Crystal & Case & Method & Remark & ΔE‡ for 10 Å migration from the lowest-energy site [eV] \\
\hline
interstitial Mo in Si-rich a-SiN:H (13 at.% H) & charge 0, mean over cells & r2SCAN+rVV10 on r2SCAN geometries & not checked against measurements; the glass is a bond-switching model; a lower path may be missing & 3.48 \\